Q: What does rev-vdW-DF2 give for the elementary step SiHF$_3$* + * → SiF$_3$* + H* on NiSi$_2$(111) with Si termination (remark: not checked against measurements)?
A: The energy of reaction with all species adsorbed separately is -0.58 eV.

Task: estimate the HSE06-D3(BJ)//r²SCAN+rVV10 result for the reaction [C11H19O2]* + Ru(tmm)(CO)3 → [C11H19O2]Ru(tmm)(CO)2* + CO (Ru(tmm)(CO)3 = tricarbonyl(trimethylenemethane)ruthenium) at a full inhibitor layer of 2,2,6,6-tetramethyl-3,5-heptanedione (enol) (bound by Hthd + NH2* → C11H19O2* + NH3; 1.7 per nm²), less one molecule per cell, on amorphous Si$_3$N$_4$ surface with 4.3 NH$_2$ nm⁻² and 4.3 NH nm⁻² (1.16 nm² of surface per supercell) (remark: not checked against measurements; its edge-sharing tetrahedra may be unusually reactive; one patch of a glass that a learned potential made; the reference layer relaxed to a lower form; the slab has a lower form).
Answer: reaction energy from the separated reactants to the adsorbed products 1.19 eV and reaction energy including product desorption, relative to the separated reactants 1.21 eV

Task: estimate the rev-vdW-DF2//r²SCAN+rVV10 result for the reaction MoO2Cl2 → MoO2Cl* + Cl* on bare a-HfO$_2$ (1.19 nm² of surface per supercell) (remark: not checked against measurements; one patch of a glass that a learned potential made; the path is probably at a poor site).
Answer: reaction energy from the separated reactants to the adsorbed products -2.39 eV

Task: estimate the RPBE//rev-vdW-DF2 result for the dissociation of adsorbed SiF$_4$ into adsorbed SiF$_3$ and F on Si-precovered Mo(110) (14.3 Si atoms per nm²) (slab area 1.12 × 10⁻¹⁴ cm² per cell) (remark: not checked against measurements).
Answer: energy of reaction with all species adsorbed separately 0.13 eV

Q: What does optB88-vdW//r²SCAN+rVV10 give for the reaction Hf(NMe2)4 → C8H23HfN4* + H* (by C-H scission; Hf(NMe2)4 = tetrakis(dimethylamido)hafnium) at a full inhibitor layer of (dimethylamino)trimethylsilane (bound by SiMe3(NMe2) → SiC5H14N* + ½ H2; 2.0 per nm²) on bare W(110) (1.48 nm² cell) (remark: not checked against measurements; the inhibitors move aside, over an unknown barrier)?
A: The reaction energy from the separated reactants to the adsorbed products is -0.38 eV.

Q: What does optB88-vdW//rev-vdW-DF2 give for the reaction CH3NH* → CH2NH* + H* on Si-terminated Mo5Si3(110) (remark: not checked against measurements)?
A: The energy of reaction with all species adsorbed separately is 0.06 eV.

Q: What does optB88-vdW//rev-vdW-DF2 give for decomposition of surface-bound CH$_3$C(C)O to CH$_3$CC* and O* on Ru/Si-terminated CsCl-type RuSi (110) (remark: not checked against measurements)?
A: The energy of reaction with all species adsorbed separately is 0.12 eV.

Q: What does rev-vdW-DF2 give for SiBrCl$_2$(a) → SiBrCl(a) + Cl(a) on the Si-terminated (112) face of the tetragonal polymorph of WSi$_2$ (remark: not checked against measurements)?
A: The energy of reaction with all species adsorbed separately is -0.43 eV.

Q: What does rev-vdW-DF2 give for BF* + H* → HF* + B* on Rh(211) (remark: not checked against measurements)?
A: The energy of reaction with all species adsorbed separately is 1.46 eV.

Task: estimate the r²SCAN+rVV10//rev-vdW-DF2 result for the reaction CN* → C* + N* on Si-terminated PtSi(011) (axes b < a < c) (remark: not checked against measurements; the surface itself rearranges).
Answer: energy of reaction with all species adsorbed separately 2.57 eV

Q: What does rev-vdW-DF2 give for the reaction SiH3SiH2SiH2* → SiH2SiH2* + SiH3* on Si-terminated tetragonal MoSi2(112) (remark: not checked against measurements)?
A: The energy of reaction with all species adsorbed separately is -0.82 eV.

Task: estimate the optB88-vdW//rev-vdW-DF2 result for *CF$_2$C(O)CHC(CF$_3$)O → *CF$_3$CCHC(CF$_2$)O + *O on theta-CuAl$_2$(001) (Al-terminated) (remark: not checked against measurements).
Answer: energy of reaction with all species adsorbed separately -1.54 eV

Q: What does rev-vdW-DF2//r²SCAN+rVV10 give for the reaction Si-H* + Hf(MeCp)2Me(OMe) → Si-Hf(MeCp)2(OMe)* + CH4 (Hf(MeCp)2Me(OMe) = methoxo(methyl)bis(methylcyclopentadienyl)hafnium) on Si(100)-(2×1), with one H on each dimer atom (1.18 nm² cell) (remark: not checked against measurements; the gaseous product is hardly bound there)?
A: The reaction energy from the separated reactants to the adsorbed products is -0.57 eV.

Task: estimate the rev-vdW-DF2 result for the splitting of surface-bound Ta(CH$_3$)Cl into surface-bound TaCl and CH$_3$ on the nitrogen-terminated (10$\bar{1}$1) face of the epsilon phase of TaN (remark: this method puts whole depositions too far uphill).
Answer: energy of reaction with all species adsorbed separately 0.09 eV

Q: What does RPBE//rev-vdW-DF2 give for the reaction Ir(hfac)(CO)* → Ir(hfac)* + CO* on Ir(211) (hfac: hexafluoroacetylacetonate) (remark: this method puts whole depositions too far uphill)?
A: The energy of reaction with all species adsorbed separately is -0.75 eV.

Task: estimate the rev-vdW-DF2 result for the reaction RhCp(CO)* → Rh(Cp)* + CO* on Si-terminated MnP-type RhSi(011) (axes b < a < c) (remark: this method puts whole depositions too far uphill).
Answer: energy of reaction with all species adsorbed separately -0.11 eV

Task: estimate the r²SCAN+rVV10//rev-vdW-DF2 result for the elementary step CH$_3$C(CH$_2$)OH* + * → CH$_3$C(CH)OH* + H* on CoSi$_2$(111) with Si termination (remark: not checked against measurements).
Answer: energy of reaction with all species adsorbed separately -0.42 eV

Q: What does RPBE//r²SCAN+rVV10 give for the etch step (*O)SiF3 + HF(g) + NH3(g) → *OH + NH3(g) + SiF4(g) (HF breaking the last Si-O back bond, with NH3 as the proton's relay; once the site has reacted with 1 HF) on a-SiO$_2$ with 4.1 F atoms/nm² (scission of the 1.61 Å bond at the Si with starting bonds Si-F 1.56, 1.57, 1.57 Å and Si-O 1.61 Å, in-plane cell area 1.45 nm²) (remark: not checked against measurements; one patch of a glass that a learned potential made; one site of one small amorphous model; the surface is metastable, as it has a lower form)?
A: The energy of reaction for infinitely separated reactants and products is -0.62 eV, the ΔE$_{rxn}$ (separated reactants → separated products, best site found) is -0.63 eV, the E(adsorbed products) − E(separated reactants) is -0.86 eV and the total desorption energy of the two gaseous products is 0.24 eV.

Task: estimate the optB88-vdW//rev-vdW-DF2 result for N loss from adsorbed MoNF$_3$ to give MoF$_3$* and N* on β-Mo$_2$N(001) with Mo/N termination (remark: this method puts whole depositions too far uphill).
Answer: energy of reaction with all species adsorbed separately 0.55 eV

Task: estimate the optB88-vdW//rev-vdW-DF2 result for the reaction SiH4* → SiH3* + H* on Ni/Si-terminated NiSi(111) precovered with 1.9 acac per nm² (1.54 nm² cell, acac: acetylacetonate) (remark: not checked against measurements).
Answer: energy of reaction with all species adsorbed separately -0.98 eV

Task: estimate the RPBE//rev-vdW-DF2 result for CCHC(C)CHCHCC(ads) → CCHCHC(C)CHC(ads) + C(ads) on Ru(0001) (remark: not checked against measurements).
Answer: energy of reaction with all species adsorbed separately -0.57 eV

Q: What does r²SCAN+rVV10 give for the reaction P (second layer) + Si (top layer) → P (top layer) + Si (second layer) (direct exchange between the top two layers; the two bonded atoms swap places directly, with no adatom or vacancy to help) on clean Si(001) 2×1 (slab model with a 2.36 nm² lateral cell) (remark: not checked against measurements; a bare dimer is flat rather than buckled in some state; a structure isn't fully relaxed)?
A: The reaction energy, E(products) − E(reactants) is -0.66 eV.

Task: estimate the optB88-vdW//rev-vdW-DF2 result for the reaction CH3C(O)O* + O* → CH2C(O)O* + OH* on Cu(111) (remark: not checked against measurements).
Answer: energy of reaction with all species adsorbed separately 0.68 eV

Q: What does optB88-vdW//r²SCAN+rVV10 give for the reaction Ta(NMe2)5 → Ta(NMe2)4* + NMe2* (with further changes of bonds; Ta(NMe2)5 = pentakis(dimethylamido)tantalum) on Cu$_2$O(100) with a bridging OH density of 5.6 nm⁻², as a model of the native oxide on Cu (1.43 nm² of surface per supercell) (remark: not checked against measurements; other bonds change too)?
A: The reaction energy to the adsorbed products relative to the separated reactants (annealed surface) is -2.02 eV.

Q: What does rev-vdW-DF2 give for the reaction SiCl2F2* → SiCl2F* + F* on Si-terminated TaSi2(10-12) (remark: not checked against measurements)?
A: The energy of reaction with all species adsorbed separately is -0.40 eV.

Task: estimate the RPBE//r²SCAN+rVV10 result for the etch step *PtF3 + *F → PtF4(g) (the Pt is an adatom, and takes F from the terrace) on Pt(111) with 0.9 F per nm² on its terrace (1.07 nm² cell) (remark: not checked against measurements; its electronic state is in doubt).
Answer: ΔE to the adsorbed final state, prior to desorption -0.01 eV

Q: What does RPBE//r²SCAN+rVV10 give for the reaction PH3(g) → PH2* + H* (dissociative adsorption) at neighbouring atoms of two dimers in one row (bare Ge and bare Ge) on clean Si(001) 2×1 (slab model with a 2.36 nm² lateral cell) (remark: not checked against measurements; the path was followed in a higher electronic state)?
A: The energy change on going from the separated reactants to the product is -0.65 eV.

Q: What does rev-vdW-DF2//r²SCAN+rVV10 give for the reaction O-H* + Ru(EtCp)2 → O-Ru(EtCp)* + EtCpH (Ru(EtCp)2 = bis(ethylcyclopentadienyl)ruthenium) on amorphous TiO$_2$ with 4.1 OH per 100 Å² of surface (1.46 nm² of surface per supercell) (remark: not checked against measurements; one patch of a glass that a learned potential made)?
A: The reaction energy from the separated reactants to the adsorbed products is -0.21 eV, the reaction energy including product desorption, relative to the separated reactants is 1.14 eV and the reaction energy for desorption of the gaseous product is 1.35 eV.

Q: What does rev-vdW-DF2//r²SCAN+rVV10 give for the reaction HfCp(OMe)3 → Hf(OMe)3* + C5H5* (HfCp(OMe)3 = (cyclopentadienyl)trimethoxohafnium) on bare Co(0001) surface (0.84 nm² of surface per supercell) (remark: not checked against measurements)?
A: The reaction energy to the adsorbed products relative to the separated reactants (annealed surface) is -2.45 eV.

Task: estimate the r²SCAN+rVV10 result for the reaction BH3(g) + H* → BH2* + H2(g) (exchange with a surface group; the two bonds swap partners) at a surface Si atom on Si(001)-(2×1):H with a single C atom directly beneath the reaction site (slab model with a 2.36 nm² lateral cell) (remark: not checked against measurements).
Answer: E$_{rxn}$ (separated products vs. separated reactants) -0.27 eV, reaction energy to the adsorbed product state, referenced to the separated reactants, before desorption -0.27 eV and energy cost of desorbing the gaseous product from the surface 0.00 eV

Task: estimate the RPBE//rev-vdW-DF2 result for the reaction Ti(NH2)(Cp)* → Ti(NH2)* + (Cp)* on N/Ti-terminated TiN(100) (remark: this method puts whole depositions too far uphill).
Answer: energy of reaction with all species adsorbed separately 2.22 eV

Task: estimate the r²SCAN+rVV10 result for the reaction Si-C + HF → Si-F + H-C of one molecule with one Si-C bond in CH$_2$-bridged OSG (SiCOH) with CH$_2$ at 25% of the bridging sites (modeled as Si$_{32}$C$_{16}$O$_{48}$H$_{32}$) (a single typical 1.86 Å bond between the attacked Si (bound to 2 O, 2 C) and the leaving C (bound to 2 H, 2 Si, angles to the bond 107°, 110°, 115°)) (remark: this method missed its lab check on reaction energies; the glass is a bond-switching model).
Answer: product-state energy with the free molecule plus empty glass as the zero of energy (negative = more stable) -0.61 eV